Computed values

According to r2SCAN, an O atom (bonded to 1 In and 2 Zn; to 1 In, 1 Ga and 2 Zn without the defect; 2.02 Å from the defect) at an O vacancy (charge +2; the missing O was bonded to 3 In and 1 Zn; nearest metals In at 2.1 Å, Zn at 2.1 Å, In at 2.3 Å, In at 2.7 Å and In at 3.3 Å) in amorphous In-Ga-Zn oxide (In:Ga:Zn = 2:1:2) (remark: such values missed their lab check; a learned potential made the glass) has a ¹⁷O NMR quadrupolar coupling parameter C_Q of 5.75 MHz and an asymmetry parameter of the nuclear quadrupole interaction of 0.74.
According to a collision-limit estimate on ωB97M(2)//PBE0-D3(BJ), the gas-phase reaction BiH2Ph → BiH2 + Ph (remark: not checked against measurements) has an upper-bound log10 k(p→∞) at 200 °C, with k in s⁻¹ of -9.7, an upper-bound log10 k(p→∞) at 300 °C, with k in s⁻¹ of -4.9 and an upper-bound log10 k(p→∞) at 400 °C, with k in s⁻¹ of -1.6.
According to r2SCAN, an In atom (with a share of the trapped electrons; neighbours O at 2.12, 2.23, 2.25 and 2.41 Å; nearest metal Zn at 2.58 Å; 1.67 Å from the defect) at an O vacancy (charge 0; the missing O was bonded to 1 In, 1 Ga and 1 Zn; nearest metals In at 1.7 Å, Zn at 2.0 Å, Ga at 2.1 Å, Zn at 2.8 Å and Ga at 3.1 Å) in InGaZnO4 quenched into the amorphous state at 3 K ps⁻¹ (remark: such values missed their lab check, which had only other elements; a learned potential made the glass; it may ionize in a larger cell; the sign means little, as η is near 1) has a ¹¹⁵In quadrupole coupling C_Q (eQV_zz/h) of -335 MHz and an asymmetry parameter of the nuclear quadrupole interaction of 0.96.
According to CCSD(T)//ωB97X-D3(BJ), the gas-phase dissociative ionization e⁻ + GeCl(NMe2) → Ge(NMe2) + Cl⁺ + 2 e⁻ (remark: not checked against measurements) has a thermochemical onset at 0 K of 17.06 eV.